Calculated properties

* rhombohedral Bi2Te3 in R-3m, interstitial Ta: r2SCAN+rVV10 (remark: the spin is unsure; a lower state may be missing) on-site magnetic moment of Ta in the +1 charge state, integrated over the PAW sphere 0.99 μB